Calculated properties

| crystal | symmetry | case | functional | remark | work function Φ [eV] |
|---|---|---|---|---|---|
| MnSe | - | (001)-cut slab, slab thickness of about 8 Å | LDA | not the ground state | 4.60 |
| orthorhombic IrNiSi$_2$ | Pmn2$_1$ | (100) facet, 7.0 Å thick film | PBE | - | 4.85 |
| AlCu | - | (10-10) film, about 7 Å thick ({211} on the underlying cubic axes), with Ag for the outermost Cu | PBE | - | 4.29 |
| hexagonal ordered Ta$_{0.5}$Nb$_{0.5}$N | P-6m2 | (11-20) facet, 8.8 Å thick film | PBE | - | 4.25 |